At the HSE06 hybrid DFT level, an O vacancy with added H and F near the interface of orthorhombic Hf0.5Zr0.5O2(100) on amorphous SiO2 (in orthorhombic Hf0.5Zr0.5O2, 0.7 Å from interface 1) (remark: one site in one model; shallow levels aren't counted; its depth differs with its charge) shows a q_stable at EF = E_VBM of orthorhombic Hf0.5Zr0.5O2 of 2 e and a lowest-formation-energy charge state at the CBM of orthorhombic Hf0.5Zr0.5O2 of -2 e.